Calculated properties

compound	symmetry	system	theory	remark	result
hexagonal YZrAl6	P-6m2	-	PBEsol	-	phonon-limited resistivity at 300 K 71.1 μΩ cm
Cu2CdSiSe2Te2	C2	-	mBJ	-	computed band gap 1.05 eV
monoclinic Cs2Al2P2S	C2/m	(001) biaxial strain, ε = +1%	r2SCAN	without LO-TO splitting	highest zone-center phonon frequency 427 cm-1
YSc2Cu3O6	C2/m	-	r2SCAN	doubtful	mean electron effective mass 0.70 m_e